formula; space group; method; result
MnHfSb2; P-3m1, No. 164; AM05; magnetic moment 0.98 μB/atom
YTiSe; P4/nmm, No. 129; HSE06; formation energy -1.21 eV/atom